crystal, system, theory, remark, result
amorphous Ga-Zn oxide (Ga:Zn = 1:5), "O atom (bonded to 4 Zn at 1.95 to 2.03 Å), defect-free, quenched sample 5", HSE06 on r2SCAN geometries, "such values missed their lab check; a learned potential made the glass; the sign means little, as η is near 1", quadrupole coupling C_Q of ¹⁷O 1.76 MHz
SiO2 on the polar planes of GaN, N atom (bonded to 4 Ga at 1.86 to 1.95 Å; 1.9 Å from the defect's centre; 1.6 Å into the GaN from the interface at the Ga face (0001) of GaN) at a Ga dangling bond (backed by three N) (charge +1; 1.1 Å into the GaN from the interface at the Ga face (0001) of GaN) in a stack, HSE, one small model of the interface, intrinsic-atomic-orbital (IAO) charge of N (ground state) -0.88 e